DFT results

| Compound | Symmetry | Case | Method | Result |
|---|---|---|---|---|
| K2H6GeO6 | R-3 | lattice fixed to that of K2H6PbO6 | r2SCAN | lowest q = 0 optical phonon frequency ν_opt (minus sign if imaginary) 93.41 1/cm; average electronic part of the relative permittivity 2.420; direction-averaged n(0) 1.556; Δn (ne − no) 0.022 |
| Al2B3N4As | Imm2 | - | PET-OMAD-S (machine-learned potential) | lowest q = 0 optical phonon frequency ν_opt (minus sign if imaginary) 161.8 1/cm |
| RhFeBaP2 | I-4m2 | - | HSE06 | lowest q = 0 optical phonon frequency ν_opt (minus sign if imaginary) 86.97 1/cm |
| AlMoTi6C4 | P-6m2 | - | PET-MAD-S 1.6 (machine-learned potential) | lowest q = 0 optical phonon frequency ν_opt (minus sign if imaginary) -38.36 1/cm |
| MoNb2TaP4 | P3m1 | - | PET-OMAD-S (machine-learned potential) | lowest q = 0 optical phonon frequency ν_opt (minus sign if imaginary) 106.5 1/cm |
| Al6As5Sb | Pmm2 | - | PET-OMat-S+D3(BJ) (machine-learned potential) | lowest q = 0 optical phonon frequency ν_opt (minus sign if imaginary) 54.94 1/cm; average κL at 300 K 33.61 W/mK; mean phonon thermal conductivity κph at 300 K, excluding phonon-isotope scattering 33.84 W/mK |
| MgLaScCd | F-43m | +2% uniaxial strain along [100], other dimensions held | HSE06 | lowest q = 0 optical phonon frequency ν_opt (minus sign if imaginary) 89.81 1/cm |
| Be3Mg3Se4Te2 | P3m1 | lattice fixed to that of Cd3Be3Se4Te2 | PET-MAD-S 1.6 (machine-learned potential) | lowest q = 0 optical phonon frequency ν_opt (minus sign if imaginary) 32.14 1/cm |